Task: estimate the PBEsol (partly with r²SCAN force constants) + T-matrix and Boltzmann transport result for carbon-site niobium (Nb_C) in zinc-blende SiC (defect charge +1, Nb in a relaxed off-site position, scattering by free carriers excluded) (remark: the same calculation in r2SCAN missed its lab check on dopants that give free carriers; the defect's scattering is probably a little low; may not be converged in the phonon mesh; from a small supercell, whose images affect the defect strongly).
Answer: defect concentration at which κ_latt(300 K) is 10% below its defect-free value 1.2e+18 cm^-3 and defect concentration at which κ_latt(300 K) is 50% below its defect-free value 2.7e+19 cm^-3